DFT results

DFT (r2SCAN) predicts that InBi (space group F-43m) has a volumetric mass density of 6.968 g/cc, a ⟨dNN⟩ of 2.926 Å, a unit cell dimension a of 6.758 Å and a shortest interatomic distance involving Bi of 2.926 Å. hybrid DFT (HSE06) gives Cd₃BeS₂Se₂ (space group R3m) a volumetric mass density of 4.880 g/cc, a ⟨dNN⟩ of 2.405 Å, a unit cell dimension a of 4.069 Å, a unit cell dimension c of 40.46 Å and an average distance from the Be site to its 4 nearest neighbors of 2.342 Å. DFT (r2SCAN) gives MgNiPd2 (space group P4/mmm) a volumetric mass density of 8.833 g/cc, a ⟨dNN⟩ of 2.624 Å, a unit cell dimension a of 4.306 Å, a unit cell dimension c of 3.000 Å and an average distance from the Ni site to its 12 nearest neighbors of 2.757 Å. DFT-PBEsol predicts that CaAuGe (space group P-6m2) has a volumetric mass density of 8.232 g/cc, a ⟨dNN⟩ of 2.772 Å, a unit cell dimension a of 4.473 Å, a unit cell dimension c of 3.604 Å and an average distance from the Ca site to its 12 nearest neighbors of 3.149 Å. hybrid DFT (HSE06) gives RbBrF₆ (rubidium hexafluorobromate) (space group R3̄m) a volumetric mass density of 3.340 g/cc, a ⟨dNN⟩ of 2.010 Å, a unit cell dimension a of 7.863 Å, a unit cell dimension c of 7.782 Å and an average distance from the Rb site to its 12 nearest neighbors of 3.106 Å. DFT (r2SCAN) predicts that CaAg (space group Cmcm) has a volumetric mass density of 4.586 g/cc, a ⟨dNN⟩ of 3.014 Å and an average distance from the Ag site to its 2 nearest neighbors of 2.844 Å. DFT-PBEsol gives pyrite-type palladium diselenide (biaxial ε∥ = +0.75%, (001) plane) a volumetric mass density of 7.517 g/cc, a ⟨dNN⟩ of 2.484 Å and a distance from Se to its farthest first-shell neighbor of 2.587 Å. When unstrained PdSe2 (distorted pyrite-type orthorhombic, Pbca) is measured, the density is 6.77 g/cm³. DFT (r2SCAN) predicts that NbPt3 (space group P63/mmc) has a volumetric mass density of 17.99 g/cc, a ⟨dNN⟩ of 2.759 Å, a unit cell dimension a of 5.569 Å, a unit cell dimension c of 4.663 Å and an average nearest-neighbor distance around Nb (CN = 12) of 2.803 Å.